Simulation summary

1. RbBO2 [Fd-3m]: PBEsol total magnetic moment per atom 0.00 μ_B/atom
2. CaV2O6 [C2/m]: r²SCAN total magnetic moment per atom 0.00 μ_B/atom
3. Be2SiS4 [I-42m]: r2SCAN, Reuss's bound at 300 K r2SCAN-calculated K_Reuss at room temperature 64 GPa
4. CuAl2-type AgIn2: isotropic Eliashberg theory in PBEsol superconducting transition temperature from isotropic Eliashberg theory 1.4 K; vs measured: superconducting temperature 2.4 K (C16, approximate)
5. NaAgO2 [Pnma]: r²SCAN formation enthalpy -0.77 eV/atom
6. Sr3SnS4 [R3m]: evGW0 theoretical Eg 2.09 eV
7. TlAsTe2 [Cc]: r²SCAN electronic part of the relative permittivity (εel) 12.56, wavenumber of the lowest optical phonon at the Γ point 23 cm^-1, highest zone-centre phonon wavenumber with the longitudinal-optical (LO) correction 217 cm^-1
8. YZrGe2 [Amm2]: PBE theoretical Eg 0.00 eV
9. HfMo8Ga [P4/m], spin-restricted: r²SCAN mass per unit volume 10.56 g cm⁻³, E_coh 5.47 eV/atom, DOS(EF) 0.617 per eV per atom
10. TiIrBi [F-43m]: r2SCAN+rVV10 volume per atom 20.3 Å3/atom
11. Cd6Ti6O17(TeO3) [P1]: HSE06 theoretical Eg 3.90 eV
12. TeCl [R-3m]: r2SCAN+D4 mass per unit volume 4.61 g cm⁻³, E_hull (compound itself excluded from the hull) 126 meV/atom
13. MgRuAs [P4/nmm]: a learned potential, quasi-harmonic to first order, on a structure that the potential relaxed and DFT didn't MLIP-predicted CLTE at room temperature, averaged over the three axes 10.0 ×10⁻⁶ K⁻¹, average Grüneisen parameter at room temperature from a machine-learning potential 1.52, constant-volume temperature derivative of pressure at room temperature from a machine-learned force field 3.45 MPa/K, linear thermal expansion coefficient along the a axis at room temperature from a machine-learning potential 5.6 ×10⁻⁶ K⁻¹, linear thermal expansion coefficient along the b axis at room temperature from a machine-learned potential 5.6 ×10⁻⁶ K⁻¹, thermal expansion coefficient along the c axis at room temperature from a machine-learned potential 18.9 ×10⁻⁶ K⁻¹
14. Pd3ZnIn2 [P-3m1], compare: mixture: RPBE against the same mixture RPBE energy relative to the mixture of competing phases 25 meV/atom
15. PaRu3C [Pm-3m]: r²SCAN width of the hyperbolic energy window 0.00 eV, CIELAB chroma C*ab 2, CIELAB L* 76, a* 0.00, colour coordinate b* -2, lowest of the three principal plasma energies 3.92 eV
16. MgSnO3 [R3c]: r²SCAN effective hole mass mh* along the direction of largest mass 3.05 m_e, separation ΔE between the top valence band and the next lower band at the hole band edge 0.20 eV, min[E_CB2(k) − E_CB1(k)] for k near the CBM 3.85 eV, smallest energy separation to the next band among states near the valence band maximum 0.00 eV
17. Th3CSb [Cmcm]: r²SCAN total magnetic moment per atom 0.00 μ_B/atom
18. Ca3N [P-3m1]: PBEsol phonon contribution to the resistivity at room temperature along the best-conducting axis 6.94 micro-ohm cm, ρ_max/ρ_min over crystal directions 28.18, resistivity of a square wire of width 8 nm at room temperature 18.7 micro-ohm cm
19. Ca2O(OH)2 [R-3m]: the Bethe-Salpeter equation (on r2SCAN's bands) BSE binding energy of the lowest singlet exciton 0.624 eV, splitting between the lowest singlet and the lowest bright exciton 0.000 meV, splitting between the lowest singlet and the first non-dark singlet 0.000 meV, total oscillator strength per unit volume of the lowest-energy bright exciton 5.10 per nm³, lowest bright exciton oscillator strength for optimally polarised light 7.6 per nm³, energy of the lowest singlet exciton relative to the lowest triplet 117.5 meV
20. K2In2Al3F13 [P-1]: r2SCAN+rVV10 volume per atom 13.9 Å3/atom
21. TiGaAl [I4_1/amd]: r2SCAN, for the best-conducting or the mean polarisation (remark: above a zero of ε1 at 0.99 eV that is too damped to count) ħω_p of the lowest plasmon (most conductive polarisation or polarisation average) 16.27 eV
22. Rb3AuCl2 [P63/mcm]: r2SCAN+rVV10 volume per atom 36.5 Å3/atom
23. CaIrO3-type Al2O3 [Cmcm]: a calculation of effective masses (r2SCAN on HSE06's structure, without spin-orbit coupling) ⟨mh*⟩ 1.19 m_e, DOS effective mass of electrons mde 0.38 m_e, effective electron mass mn* in the direction of lowest mass 0.34 m_e, electron effective mass in the heaviest direction 0.42 m_e, energy separation to the next conduction band at the CBM 2.17 eV, hole density-of-states effective mass 2.49 m_e
24. HgSb2O6 [P-31m]: HSE06 volume per atom 13.3 Å3/atom